formula; symmetry; case; theory; result
aluminum gallium phosphide AlGaP₂; P-4m2; periodic 2/2 multilayer; PBEsol; volume per atom 20.3 A^3/atom
titanium germanide Ti₃Ge; Pm-3n; -; r2SCAN; formation energy from the elements -0.44 eV atom⁻¹